{"formula": "4H-silicon carbide", "case": "Ti_{Si}–Si_{C}, 4H polytype, charge +3, spin 1/2, on the quasi-cubic site of C and the quasi-cubic site of Si, about Cs symmetry, nucleus: Si with 4 C at 1.88 to 1.91 Å, 5.08 Å from the atom with the most spin, mean of 2 alike", "xc": "DD-PBE0 on HSE06 geometries", "remark": "the ground state is unsure; the isotropic part lacks core polarization", "isotropic hyperfine interaction with the ²⁹Si nucleus [MHz]": -13.0, "axial spin-dipolar term b of the ²⁹Si A-tensor (A∥ = a_iso + 2b) [MHz]": -2.38}
{"formula": "6-layer MoS₂ in AbA BcB CaC BcB CaC BcB stacking", "case": "stacking notation starts at the bottom, capitals mark anions", "xc": "r2SCAN+rVV10", "remark": "not checked against measurements", "VB edge position at Γ relative to E_vac on the upper side [eV]": -5.476, "share of the VBM partial charge density in layer 1 from the bottom [%]": 2, "share of the VBM partial charge density in layer 2 from the bottom [%]": 14, "share of the VBM partial charge density in layer 3 from the bottom [%]": 31, "share of the VBM partial charge density in layer 4 from the bottom [%]": 30, "share of the VBM partial charge density in layer 5 from the bottom [%]": 20}
{"formula": "surface reaction C₂H₂* + O* ⟶ CHC* + OH* on the Ir(100) slab", "xc": "optB88-vdW//rev-vdW-DF2", "remark": "the same calculation in rev-vdW-DF2 missed its lab check", "activation barrier from reactants adsorbed at infinite separation [eV]": 1.37}
{"formula": "Ru(0001)-p(2×2)-O (θ = 1/4, hcp sites)", "case": "N atom (bonded to H and 2 C, and to Ru of the surface) of intact adsorbed HNEtMe, at a coverage of 0.99/nm²", "xc": "PBEsol ΔSCF on r2SCAN+rVV10 geometries", "remark": "not checked against measurements", "core-level N 1s binding-energy shift (relative to N bonded to H and 2 C in gaseous HNEtMe, after adding the adsorbate-free surface's work function) [eV]": 0.23}
{"formula": "amorphous oxide of In and Zn in the atomic ratio 1:5", "case": "O atom (bonded to 4 Zn; 2.52 Å from the defect) at an O vacancy holding two H (charge +2; as one H on metal and a hydroxyl; the missing O was bonded to 4 Zn; nearest metals Zn at 1.7 Å, Zn at 2.0 Å, Zn at 2.2 Å, Zn at 2.6 Å and In at 3.1 Å)", "xc": "HSE06 on r2SCAN geometries", "remark": "such values missed their lab check; a learned potential made the glass; includes a lasting rearrangement of the glass; the sign means little, as η is near 1", "C_Q(¹⁷O) [MHz]": 1.30}
{"formula": "boron carbide", "sg": "Cm, monoclinic", "case": "Agᵢ defect, best-case growth conditions for incorporation, μ_Ag = 0 eV with the elemental standard state as zero", "xc": "r2SCAN with HSE06 band edges", "remark": "a lower state may be missing; an unsure finite-size correction; not checked against measurements", "charge-state +3 formation energy (E_F at the VB maximum) [eV]": 6.32}
{"formula": "first intermediate in the aqueous cleavage of the Ge-Ge bond of Ge(OH)-Ge at a corner of a ten-atom cage cut from germanium and capped with H, as on a (111) face (a cluster model of germanium) by HF", "case": "3 further explicit waters, etchant at 1 mol/L, associative path; at this point: adduct", "xc": "ωB97M-V/SMD//B3LYP-D4", "Wiberg bond index of the Ge–Ge bond to the leaving group": 0.86, "IAO partial charge of the central Ge [e]": 0.56, "q_IAO(leaving Ge) [e]": 0.04, "Wiberg bond index of the newly formed Ge–F bond": 0.27}
{"formula": "decomposition of SiHCl₃* to SiCl₃* + H* over Co/Si-terminated CoSi(100) in the presence of preadsorbed atomic chlorine (8.5 atoms/nm²)", "case": "1.17 nm² of surface per periodic cell", "xc": "optB88-vdW//rev-vdW-DF2", "remark": "the same calculation in rev-vdW-DF2 missed its lab check on clean surfaces' barriers; the layer rearranges into a higher form than its reference, and a lower one may exist; it binds differently on the clean surface; the clean surface's value is doubtful", "E_TS(covered) − E_TS(clean), both relative to the gas phase [eV]": 3.04}
{"formula": "hydroxylated α-cristobalite SiO₂(101) (single silanols, 4.9 OH/nm²)", "case": "band of the antisymmetric Si-O stretch of O bonded to two Si (one mode per cell) at the reacting site before the step O-SiMe3* + Al2Me6 → O-Al2Me5* + SiMe4 (earlier: SiMe3(NMe2) binds at O-H and loses NMe2 as HNMe2), cell covering 1.6 square nanometres", "xc": "rev-vdW-DF2", "remark": "such values missed their lab check in r2SCAN+rVV10", "harmonic wavenumber [1/cm]": 1041}
{"formula": "Pb segregated at the Σ9 (114)[11̄0] symmetric tilt grain boundary in bcc Mo", "case": "A = 0.84 nm² per solute", "xc": "GGA-PBEsol", "remark": "only its sign in r2SCAN was checked against measurements", "Rice-Wang ΔW_sep per solute, most favorable free-surface site on either side of the fracture (< 0 embrittling) [eV]": -2.20}
{"formula": "pristine Ge(100) in the p(2×2) asymmetric-dimer structure", "case": "band of the rock of CH3 bonded to N (mixed with the antisymmetric deformation of CH3 bonded to N; the highest in wavenumber of 3 such; 4 modes per cell) at the reacting site after the step Hf(NMe2)4 → Hf(NMe2)3* + NMe2*, cell covering 1.3 square nanometres", "xc": "GGA-PBEsol", "remark": "not checked against measurements; another conformer than in r2SCAN+rVV10; the product may have lower forms; rough, from few k-points", "absolute IR intensity A per cell (E ∥ surface, both directions summed) [km/mol]": 420}
{"formula": "reaction MoH2Cp2* → MoH2(Cp)* + (Cp)* on Si-terminated tetragonal MoSi2(112) precovered with 3.0 (Cp) per nm²", "case": "1.65 nm² of surface per periodic cell", "xc": "RPBE//rev-vdW-DF2", "remark": "the saddle has no imaginary mode on a rigid slab; the search may have missed a lower arrangement of the layer; a lower path may have been missed; DFT didn't follow the whole path; the reactant is unbound in this method, so this means little", "E_a from the adsorbed reactant [eV]": 1.77}
{"formula": "clean Cu₂O(111)", "case": "Hf atom (in C13H17HfO; bonded to O and 10 C, and to O of the surface) of reacted Hf(MeCp)2Me(OMe) (split into C13H17HfO (on O) and CH3 (on Cu)), at a coverage of 0.81/nm²", "xc": "HSE06 ΔSCF on r2SCAN+rVV10 geometries", "remark": "its lab check passed, but had no case like this; another termination may be more stable; the surface is metastable, as it has a lower form; includes a rearrangement of the slab; its calibration, in a metal, may not carry over; other products may be lower; less sure, as electrons probably drifted into a level that the hole pulls down; less sure for a transition metal in a compound", "Hf 4f7/2 core-level binding energy (CLBE, from the surface's pre-adsorption vacuum level, aligned to one measured peak) [eV]": 21.46}
{"formula": "Cl-terminated Si₀.₅Ge₀.₅(100)-(2×1) (one Cl per dimer atom)", "case": "Ru atom (bonded to 4 O) of intact adsorbed RuO4, at a coverage of 0.82/nm²", "xc": "r2SCAN ΔSCF on r2SCAN+rVV10 geometries", "remark": "not checked against measurements; one random arrangement of the alloy; at best metastable, as a reacted form is lower; a bond of the surface opens; less sure for a transition metal in a compound", "initial-state contribution to the Ru 3d5/2 core-level shift relative to Ru bonded to 4 O in gas-phase RuO₄ [eV]": -2.21}
{"formula": "reaction Al(CH3CH(CH2)CH3)2* + Ni(tmeda)Cl2* → Al(CH3CH(CH2)CH3)2Cl* + Ni(tmeda)Cl* on Al/Ni-terminated NiAl(110)", "case": "tmeda: tetramethylethylenediamine", "xc": "rev-vdW-DF2", "remark": "this method puts whole depositions too far uphill", "ΔE_rxn (species adsorbed separately) [eV]": -1.15}
{"formula": "initially bare Rh(100), after adsorbing 13.9 N per nm²", "case": "reaction N(g) → N(surface), 1.15 nm² cell", "xc": "RPBE//r2SCAN+rVV10", "remark": "r2SCAN+rVV10 missed its lab check; a rebuilt layer, which a real surface needn't reach; r2SCAN+rVV10's magnetism here may be an artefact", "mean energy change of the reaction on going from zero to this coverage [eV]": -4.46}
{"formula": "H₃PO₄-facilitated rupture of the Si–N linkage Si(NH₂)₂-NH by H2O in a cyclic Si(NH₂)₂NH(SiH₂NH)₃ cluster model of silicon nitride under aqueous conditions", "case": "explicit solvation by 3 further H2O, 1 mol dm⁻³ etchant, by an associative mechanism", "xc": "r2SCAN-D4/SMD//B3LYP-D4", "remark": "this method missed its lab check; probably overstates the barrier, as another protonated group would leave first; another path, with a much lower barrier, may be taken instead; ωB97M-V's Si-N barriers are far below those from measured etch rates", "Gibbs free energy barrier at 25 °C (largest rise from the reactants or any preceding minimum) [kJ/mol]": 53.8, "common logarithm of the transition-state theory (TST) rate per bond per second in 1 molar etchant at 25 °C": 3.4}
{"formula": "cubic diamond (carbon)", "case": "Bᵢ defect, spin state with total moment 0 μB for defect charge +1 and 1 μB for defect charge 0, metastable form of the defect at charge +1", "xc": "HISS", "remark": "such barriers missed their lab check, and real ones can be far lower", "ΔE_b for hole capture, q = 0 (classical, from potential energy curves along the configuration coordinate) [eV]": 1.42, "Marcus barrier for hole capture in charge state 0 [eV]": 2.29}
{"formula": "gaseous AlH2(hmds)", "case": "name: (bis(trimethylsilyl)amido)dihydridoaluminium", "xc": "binary-encounter-Bethe (BEB) theory on Hartree-Fock orbitals with an ωB97M-V threshold", "remark": "this method missed its lab check", "peak electron-impact total ionization cross section (TICS) [Å²]": 28.6}
{"formula": "zircon-type hafnium silicate", "case": "Ge_{Hf} defect, charge +1, spin 1/2, about C1 symmetry, nucleus: Hf with 8 O at 2.06 to 2.37 Å, 2.16 Å from the atom with the most spin", "xc": "PBEsol on HSE06 geometries", "∫(ρ↑ − ρ↓) dV over the atom's Voronoi cell [electrons]": -0.008}
{"formula": "β-Ga₂O₃, clean (010) surface", "case": "ordered monolayer of the amine C10H6F17N (R-NH2 → RNH2*, R = 1H,1H,2H,2H-perfluorodecyl), areal density 1.46 nm⁻², 1-molecule supercell", "xc": "r2SCAN+rVV10 on rev-vdW-DF2 geometries", "remark": "not checked against measurements; the uncoated surface has a lower, rebuilt form", "energy change per molecule on reaction of the gas with the uncoated surface (negative if energy is released) [eV]": -2.94}
{"formula": "Si dangling bond (backed by two O and one Si) with added S near the interface of SiO2 on Si(110)", "case": "1.4 Å from interface 1 on the amorphous SiO₂ side", "xc": "HSE06", "remark": "one site in one model; the passivant also bonds to other atoms", "M_tot (spin) for charge state 0 [μ_B]": 1, "minimum bond length at the S atom (S–Si bond), charge state 0 [Å]": 2.133, "IAO charge of the S atom, charge state 0 [e]": -0.37, "max. Hirshfeld spin per atom (Si, q = 0) [μ_B]": 0.32}
{"formula": "1T-HfS2", "sg": "P-3m1", "case": "interstitial Ru", "xc": "r2SCAN+rVV10", "remark": "the spin is unsure; a lower state may be missing", "N_unpaired (q = +2)": 0.0, "N_unpaired (q = +1)": 1, "N_unpaired (q = 0)": 2, "N_unpaired (q = -1)": 1, "N_unpaired (q = -2)": 0.0, "Ru local moment for q = +1 (PAW sphere) [μ_B]": 0.35}
{"formula": "hydroxylated α-Al₂O₃(0001) slab carrying 15.3 bridging OH groups per square nanometre", "case": "reaction O-AlMeCl* + H2O2 → O-AlCl(OMe)* + H2O (oxidant's insertion; following O-H* + AlMe2Cl → O-AlMeCl* + CH4; the grafted Al is bonded to one O and two OH of the surface), calculated in a cell of 1.37 square nanometers", "xc": "transition-state theory on rev-vdW-DF2//r2SCAN+rVV10", "remark": "not checked against measurements; a structure isn't fully relaxed", "log10 of the gas-surface reaction rate per available site (s⁻¹) at a reactant partial pressure of 1 Torr and 200 °C": 4.1, "log10 of the gas-surface reaction rate per available site (s⁻¹) at a reactant partial pressure of 1 Torr and 300 °C": 3.5, "log10 of the gas-surface reaction rate per available site (s⁻¹) at a reactant partial pressure of 1 Torr and 400 °C": 3.1, "log10 surface reaction rate constant (s⁻¹, from the adsorbed state, 100 °C)": 7.4, "log10 surface reaction rate constant (s⁻¹, from the adsorbed state, 200 °C)": 8.5, "log10 surface reaction rate constant (s⁻¹, from the adsorbed state, 300 °C)": 9.3}
{"formula": "O-site N near the a-Al₂O₃/a-InGaZnO₄ interface", "case": "0.2 Å from interface 1 on the amorphous InGaZnO₄ side", "xc": "HISS", "remark": "one site in one model; includes a wider rearrangement of the stack; its depth differs with its charge; the same calculation in HSE06 missed its lab check", "(+5/+4) charge transition level above the a-InGaZnO₄ VBM [eV]": 2.15}
{"formula": "amorphous In-Zn oxide (In:Zn = 2:1)", "case": "In atom (neighbours O at 2.12, 2.13, 2.15 and 2.18 Å; H at 1.79 Å; nearest metal Zn at 3.09 Å; 1.79 Å from the defect) at an O vacancy holding one H (charge +1; as H on metal; the missing O was bonded to 2 In and 1 Zn; nearest metals Zn at 1.8 Å, In at 2.1 Å, In at 2.6 Å, In at 3.7 Å and Zn at 3.8 Å)", "xc": "LAK ΔSCF on r2SCAN geometries", "remark": "not checked against measurements; a learned potential made the glass; includes a lasting rearrangement of the glass; without the cell's charged background, about 0.2 eV higher per unit of positive charge", "indium 3d core-level binding energy minus its mean value in the film without defects [eV]": 0.17}
{"formula": "zirconium carbide", "sg": "Fm3̄m, cubic", "case": "Na diffusing by the vacancy mechanism, Zr-site substitutional–vacancy pair, vacancy also on the Zr site", "xc": "r²SCAN", "Bader charge of Na in the lowest-energy configuration [e]": 0.79, "Na magnetic moment in the lowest-energy configuration [μ_B]": 0.05, "defect relaxation volume in the ground state [Å^3]": -0.1, "shortest Na–C interatomic distance in the most stable configuration [Å]": 2.45}
{"formula": "fluorinated bixbyite Y₂O₃(111) slab with 3.1 bridge-site F atoms per nm² of surface", "case": "surface Y atom (bonded to 5 O, and to O of the adsorbate; 1.4 Å below the adsorbate-free surface's top heavy atom; one of 3 alike) beside reacted acetic acid (split into C2H3O2 (on Y) and H (on O)), at a coverage of 0.52/nm²", "xc": "HSE06 ΔSCF on r2SCAN+rVV10 geometries", "remark": "its lab check passed, but had no case like this; its calibration, in a metal, may not carry over; other products may be lower; less sure for a transition metal in a compound", "Y 3d5/2 core-level binding energy (CLBE, from the surface's pre-adsorption vacuum level, aligned to one measured peak) [eV]": 161.54}
{"formula": "diffusion of the interstitial C along the coincidence interface of Al-terminated θ-CuAl2(001) with O-terminated α-quartz SiO2(0001)", "case": "near-coincidence 3:5 cell, rotated through 15°, SiO₂ layer under 3.5% and -0.4% in-plane strain", "xc": "GGA-PBEsol", "remark": "the same calculation in r2SCAN missed its lab check; an idealized interface; some host atoms leave their sites in the lowest form", "E_segr vs the same defect in bulk CuAl₂ (<0 = bound) [eV]": -0.92}
{"formula": "POF₃* dissociation to PF₂O* + F* at the (111) surface of platinum", "xc": "rev-vdW-DF2", "remark": "not checked against measurements", "ΔE_rxn (species adsorbed separately) [eV]": 0.19}
{"formula": "β-Si₃N₄(0001) with OH and NH coverages of 6.0 and 6.0 nm⁻²", "case": "one impact of a neutral 25 eV Ar atom, normal incidence, aimed 0.1 Å from the highest Si atom, on a line passing 0.96 Å from O 1.2 Å above the top and 1.84 Å from H 1.1 Å above the top, slab at 0 K", "xc": "r2SCAN molecular dynamics", "remark": "the total energy wasn't well conserved; one trajectory, not a mean", "maximum recoil energy E_r,max of Si slab atoms [eV]": 2.24, "maximum recoil energy E_r,max of N slab atoms [eV]": 1.23, "maximum recoil energy E_r,max of H slab atoms [eV]": 1.41, "maximum recoil energy E_r,max of O slab atoms [eV]": 7.26}
{"formula": "dissociation of adsorbed SiH₃Cl into adsorbed SiH₃ and Cl on the Si-terminated C54-TiSi₂(111) surface precovered with 3.7 N(CH₃)₂/nm²", "case": "1.36 nm² of surface per periodic cell", "xc": "rev-vdW-DF2", "remark": "this method missed its lab check on clean surfaces' barriers; the layer rearranges into a higher form than its reference, and a lower one may exist", "reverse activation energy relative to the separately adsorbed products [eV]": 0.96, "apparent activation barrier, referenced to the gas-phase reactant [eV]": 0.45, "E_TS(covered) − E_TS(clean), both relative to the gas phase [eV]": 0.52}